Crystal	Symmetry	System	Method	Remark	Result	experiment
MoBr2F	No. 59	-	r2SCAN+rVV10	-	E_f -1.31 eV atom⁻¹	-
NaLiO	No. 129	-	r2SCAN+rVV10	-	average volume per atom 9.8 Å³ per atom	-
Rb3Ac2Ta3O12	No. 160	-	r²SCAN	-	mass per unit volume 7.68 g/cm^3; cohesive energy (E_coh) 6.40 eV atom⁻¹	-
Cr2SiO4	I41/amd	-	r2SCAN+rVV10	-	E_f -2.39 eV atom⁻¹	-
NaTaSe2	No. 194	-	r2SCAN+rVV10	-	mass of selenium liberated in step 1 relative to initial sample mass 32.7 %	-
Cs2NaGaF6	No. 82	-	r²SCAN	-	E_f -2.94 eV atom⁻¹	-
pyrochlore Y2V2O7	-	-	r²SCAN	-	E_f -3.25 eV atom⁻¹	-
Cr3F7	Cmcm	-	r2SCAN+U	-	net spin moment 0.00 μB/atom	-
Li2FeNbO6	No. 146	-	PBE	-	mass per unit volume 4.33 g/cm^3; cohesive energy (E_coh) 5.31 eV atom⁻¹	-
Ca2EuSbN	P4/mmm	-	r²SCAN	-	B0 61 GPa	-
Li4Ca3F10	No. 139	-	r²SCAN	-	average volume per atom 11.1 Å³ per atom	-
KZnP	No. 187	-	r2SCAN+rVV10	-	net spin moment 0.00 μB/atom	-
lanthanum chromate(V) (LaCrO4)	No. 141	-	PBE	-	mass per unit volume 4.61 g/cm^3; energy above the lowest-energy combination of other phases -39 meV per atom; cohesive energy (E_coh) 6.12 eV atom⁻¹; N(EF) 0.84 per eV per atom	-
Li3La3Sb4	I-43d	-	HSE06	-	calculated energy gap 0.59 eV	-
MgCoMnF6	Cmmm	-	r2SCAN+U	-	mass per unit volume 3.90 g/cm^3; energy above the lowest-energy combination of other phases 8 meV per atom	-
SmMo2SiC	No. 63	-	PBE	-	mass per unit volume 7.63 g/cm^3; energy above the lowest-energy combination of other phases 0 meV per atom; N(EF) 0.50 per eV per atom	-
thallium(III) oxide (Tl2O3)	No. 43	no spin	r²SCAN	-	calculated energy gap 0.32 eV	Tl2O3 (Ia-3): band gap = 1.4 eV
Cs2CuHgO3	Imma	-	r²SCAN	-	net spin moment 0.01 μB/atom	-
Mn3Mo3O8	No. 160	-	r²SCAN	-	mass per unit volume 6.01 g/cm^3; energy above the lowest-energy combination of other phases 17 meV per atom; cohesive energy (E_coh) 5.49 eV atom⁻¹	-
CdHfF6	No. 225	-	HSE06	-	net spin moment 0.00 μB/atom	-
LaRh2B	No. 129	no spin	r²SCAN	-	average volume per atom 17.3 Å³ per atom	-
LiSc2CoC4	No. 71	-	r²SCAN	the magnetic order is undecided	net spin moment 0.00 μB/atom	-
AgCoF3	Pm-3m	-	r2SCAN+U	the magnetic order is undecided	net spin moment 0.00 μB/atom	-
CaUAs2	No. 166	-	r²SCAN	-	largest site-resolved magnetic moment 2.15 μB; μ_0M_s 0.00 T; energy gain of the FM state over the most stable alternative spin configuration -36 meV per magnetic atom	-
CaRh	Pm-3m	-	r²SCAN	-	average volume per atom 19.5 Å³ per atom	-
CsKO2	Pmn21	-	r²SCAN	-	E_f -1.15 eV atom⁻¹	-
Th5Pt2In4	Pbam	-	PBEsol	-	net spin moment 0.00 μB/atom	-
Li3CuMo2O8	No. 166	temperature: 300	PET-MAD, anharmonic (SCPH) (on a structure that the potential relaxed and DFT didn't)	-	MLIP-based SCPH lowest static phonon frequency of the superlattice at 300 K 40 cm⁻¹; static frequency of the softest cell-doubling mode at 300 K (SCPH, machine-learned potential) 60 cm⁻¹; lowest static optical phonon frequency at Γ, if that mode is polar (SCPH, ML potential, 300 K) 100 cm⁻¹; degree of anharmonicity σ at 300 K from SCPH with a machine-learning potential 0.22; vibrational free energy at 300 K from SCPH with a machine-learned potential 36.3 meV per atom; minimum T with no imaginary phonon modes (SCPH + MLIP) 0.0 K	-
YAlH3F9	No. 146	-	HSE06	-	calculated direct gap Eg^dir 10.04 eV	-
ScTaN2	No. 194	-	r²SCAN	-	B0 293 GPa	-
PuO2(OH)2	Pc	-	r2SCAN+rVV10	-	net spin moment 0.29 μB/atom	-
LuCrOSe2	C2/m	-	r²SCAN	-	calculated energy gap 0.00 eV	-